| formula | symmetry | case | theory | remark | result |
|---|---|---|---|---|---|
| Mn2Co3Ge | P-3m1 | Sb substituting for Ge, 1 in 6 | HSE06 | - | density of states within about 0.4 eV of the Fermi level 0.359 states/eV per atom; spin polarisation near the Fermi level -26.14 %; net spin moment of the cell 63.99 μB; largest spin moment on one atom 3.600 μB |
| La₂Ni₃P₄ | P-4m2 | - | HISS | - | density of states within about 0.4 eV of the Fermi level 0.256 states/eV per atom |
| Nb₄Sn₃(1 0 1) surface | I4/mmm | film thickness 3.5 Å | r2SCAN | - | mean distance to the nearest neighbour 2.705 Å; distance between the film's outermost nuclei 2.260 Å; shortest distance between two atoms 2.603 Å |
| Ti₆TaSiC₄ | P-6m2 | neutral C vacancy (V_C) (site 1 of 2), calculated in a cell of 48 atoms | r2SCAN | - | density of states within about 0.4 eV of the Fermi level 0.483 states/eV per atom |
| CsNiBr3 | P63/mmc | - | r2SCAN+rVV10 | - | net magnetic moment 0.4 μB per atom |
| B2 TiCo | Pm-3m | Bi substituting for Ti, 1 in 16 | MS1 | - | density of states within about 0.4 eV of the Fermi level 0.565 states/eV per atom; spin polarisation near the Fermi level 59.29 %; net spin moment of the cell 15.84 μB; largest spin moment on one atom 1.432 μB |
| VCrRu2 | P4/mmm | - | LDA | doubtful: it includes the strain energy of another functional's geometry | energy of mixing from VRu and CrRu in the Pm-3m structure -13.20 meV/atom |
| LaCo₄B | P6/mmm | Y substitutional on La (Y_La) (18-fold site), 1-in-6 replacement | PBEsol | - | density of states within about 0.4 eV of the Fermi level 1.147 states/eV per atom; spin polarisation near the Fermi level -53.77 %; net spin moment of the cell 19.64 μB; largest spin moment on one atom 1.577 μB |
| Zr₂NbAu | P4/mmm | - | MACE-MPA-0 (machine-learned potential) | - | formation energy -0.3 eV per atom |
| Lu5Ir2 | C2/c | - | BLYP | - | calculated band gap 0.0 eV |
| Y₅AgCu₂ | I4/mcm | neutral C at an interstitial site (Cᵢ), calculated in a cell of 32 atoms | LDA | - | density of states within about 0.4 eV of the Fermi level 1.146 states/eV per atom |
| HfFe₂Al | P4/mmm | - | SevenNet-0 (machine-learned potential) | - | formation energy -0.3 eV per atom |
| TiPtNiZn | I-4m2 | Hf substituting for Ti, 1 in 8 | r2SCAN+SOC | doubtful: it includes the strain energy of another functional's geometry | substitution energy 0.0 eV |
| tantalum disulfide (TaS₂) | R-3m | Au substitutional on Ta (Au_Ta), 1-in-8 replacement | HSE06 | - | density of states within about 0.4 eV of the Fermi level 0.386 states/eV per atom |
| barium triselenide (BaSe₃) | Pc | neutral Ba vacancy (V_Ba), supercell of 32 atoms, under selenium-rich conditions | PBEsol | doubtful | formation energy 1.6 eV |
| MgV2O6 | C2/m | H substituting for O (2-fold site), 1 in 36 | HSE06 | - | net spin moment of the cell 1 μB; largest spin moment on one atom 0.759 μB |
| Y₂PtPd₃In₂ | P3m1 | Pb substitutional on In (Pb_In) (next to 6 Pd), 1-in-8 replacement | PET-MAD-S 1.6 (machine-learned potential) | - | substitution energy 0.5 eV |
| V2TaNb2C5 | C2/m | (110) surface, 11.6 Å film | r2SCAN+rVV10 | - | surface energy 3.5 J/m² |
| In2Bi2Se5 | P-3m1 | - | HSE06+D3(BJ) | - | calculated gap between filled and empty levels 0.000 eV |
| Ag₂Cu | P-3m1 | Cd substitutional on Ag (Cd_Ag) (site 1 of 3), 1-in-24 replacement | HSE06 | - | density of states within about 0.4 eV of the Fermi level 0.227 states/eV per atom |
| K₃F₂Br(1 0 0) surface | Immm | film thickness 6.4 Å | r2SCAN | - | electron affinity 1.0 eV |
| Fe₃Ni₂Cu | C2 | - | r2SCAN | - | net magnetic moment 1.7 μB per atom |
| InSe2 | C2/m | - | r2SCAN+D3(BJ) | - | calculated band gap 0.5 eV |
| Cd₂Zn₃S₂Se₃ | Imm2 | neutral S-on-Se antisite defect (S_Se) (next to 4 Zn), calculated in a cell of 30 atoms | PBEsol | - | calculated widest gap near the Fermi level 0.929 eV; calculated gap between filled and empty levels 0.929 eV |